First-principles data

LDA run on ZrGeO₄ (zirconium germanate) [No. 125] (remark: doubtful: it includes the strain energy of another functional's geometry) finished: GeO₂–ZrO₂ mixing energy (Pbcn endmembers as reference) = -32.03 meV/atom